First-principles data

Compound & System & Theory & Remark & Result \\
\hline
amorphous SiO$_{2}$ with a surface OH density of 4.1 nm⁻² & etch step (*O)3SiF + ClF3(g) → (*O)2SiF2 + *OClF2 (ClF3 breaking the Si-O back bond), at the Si atom initially bonded to one F (1.59 Å) and three O (1.60, 1.61, 1.63 Å), 1.63 Å bond cleaved, 1.45 nm² surface cell & HSE06-D3(BJ)//r²SCAN+rVV10 & one patch of a glass that a learned potential made; one site of one small amorphous model; the reference surface relaxed to a lower form; the surface is metastable, as it has a lower form & theoretical gap of the thin slab with its surface states (before the step) 7.55 eV; highest occupied level of the slab (before the step, relative to vacuum) -9.38 eV; lowest unoccupied level of the slab (before the step, relative to vacuum) -1.84 eV; theoretical gap of the thin slab with its surface states (with the products adsorbed) 4.71 eV \\
slab of Si(111) whose top-layer atoms are each capped with one H & etch step (*Si)3Si• + CCl4(g) → (*Si)3SiCl + CCl3(g) (the dangling bond taking Cl from CCl4), simulation box with 1.15 nm² in-plane area & HSE06-D3(BJ)//r²SCAN+rVV10 & its k-points omit Γ, so the gap may be too wide & theoretical gap of the thin slab with its surface states (before the step) 1.49 eV; highest occupied level of the slab (before the step, relative to vacuum) -5.30 eV; lowest unoccupied level of the slab (before the step, relative to vacuum) -3.80 eV; theoretical gap of the thin slab with its surface states (after the step, with any gaseous product gone) 1.85 eV; highest occupied level of the slab (after the step, with any gaseous product gone, relative to vacuum) -5.50 eV; lowest unoccupied level of the slab (after the step, with any gaseous product gone, relative to vacuum) -3.66 eV \\
a-Si$_{3}$N$_{4}$ slab carrying 4.3 F and 4.3 NH per nm² of surface & etch step (*N)2SiF2 + HCl(g) → (*N)SiClF2 + *NH (HCl breaking the Si-N back bond; once the site has reacted with 1 HF), at the Si atom initially bonded to two F (1.58, 1.58 Å) and two N (1.72, 1.74 Å), 1.72 Å bond cleaved, 1.16 nm² surface cell & HSE06-D3(BJ)//r²SCAN+rVV10 & one patch of a glass that a learned potential made; one site of one small amorphous model; the surface is metastable, as it has a lower form & theoretical gap of the thin slab with its surface states (before the step) 5.04 eV; highest occupied level of the slab (before the step, relative to vacuum) -6.97 eV; lowest unoccupied level of the slab (before the step, relative to vacuum) -1.93 eV \\